{"formula": "gaseous VO2Cl⁺", "case": "doublet, cation of: chlorodioxovanadium", "xc": "ωB97X-D3(BJ)", "shortest distance from the central vanadium atom to a ligand oxygen atom [angstrom]": 1.532, "longest center-to-ligand V–O distance [angstrom]": 1.684, "V–Cl separation [angstrom]": 2.071, "Cl-V-O bond angle (min.) [deg]": 111, "largest Cl–V–O bond angle [deg]": 112, "angle subtended at V by two O atoms [deg]": 100}